DFT results

Formula	Method	Remark	log10 of the desorption rate constant in s⁻¹ at 200 °C	log10 of the desorption rate constant in s⁻¹ at 300 °C	log10 of the desorption rate constant in s⁻¹ at 400 °C
SiH3N(C(CH3)(NCH(CH3)2))(CH(CH3)2) on the Co/Si-terminated CoSi(100) surface	detailed balance with unit sticking on optB88-vdW//rev-vdW-DF2	the same calculation in rev-vdW-DF2 missed its lab check on binding energies; some starts fell apart, so it may be short-lived	-6.0	-1.5	1.7
H2 adsorbed on the Rh (111) facet	detailed balance with unit sticking on RPBE//rev-vdW-DF2	the same calculation in rev-vdW-DF2 missed its lab check on binding energies	12.0	12.3	12.6